Compound, Symmetry, Case, Functional, Remark, ΔEf [eV]
rhombohedral Ti₂RhNiSb₂ (titanium rhodium nickel antimonide), R3m, "neutral vacancy on the nickel sublattice (V_{Ni}), vs. pure elements, 24 atoms/cell", SevenNet-0 (machine-learned potential), -, 1.16
LiSnAs, R-3m, "neutral Sn-on-As antisite, 24-atom cell, from the pure elements", PET-OMat-S+D3(BJ) (machine-learned potential), -, 0.95
tetragonal SrZnSb₂ (strontium zinc antimonide), P4/nmm, "neutral vacancy on the antimony sublattice (V_{Sb}) (8-fold site), vs. pure elements, 32 atoms/cell", rev-vdW-DF2, doubtful: it includes the strain energy of another functional's geometry, 1.14
monoclinic CdGa₄Bi₄S (cadmium gallium bismuth sulfide), Cm, "neutral interstitial lithium (Liᵢ), vs. pure elements, 30 atoms/cell", SOGGA, doubtful: it includes the strain energy of another functional's geometry, -0.66
orthorhombic Mn₂CaNAs, Cmcm, "neutral vacancy on the arsenic sublattice (V_{As}), vs. pure elements, 30 atoms/cell", hybrid DFT (HSE06), doubtful: it includes the strain energy of another functional's geometry, 3.05
monoclinic Ag-Cu-Zn compound AgCu₄Zn₈, C2/m, "neutral interstitial hydrogen (Hᵢ), vs. pure elements, 26 atoms/cell", PET-OMat-S (machine-learned potential), -, 0.76
orthorhombic MoWSe₂Te₂, Pmm2, "neutral vacancy on the tellurium sublattice (V_{Te}) (next to 3 Mo), vs. pure elements, 24 atoms/cell", SOGGA, doubtful: it includes the strain energy of another functional's geometry, 3.07
Ag4CuIn, Cm, "neutral H interstitial, 36-atom cell, from the pure elements", DFT (r2SCAN), -, 0.40